Simulation summary

We ran r2SCAN on interstitial H in amorphous In-Sn oxide (In:Sn = 5:1) (charge -1, with H bonded to Sn at 1.82 Å, In at 1.86 Å, and 2.27 Å from the nearest O) (remark: a learned potential made the glass; this method's wavenumbers just missed their lab check) and found that its highest harmonic vibrational frequency of H is 1802 1/cm and its QB(H) is -0.44 e.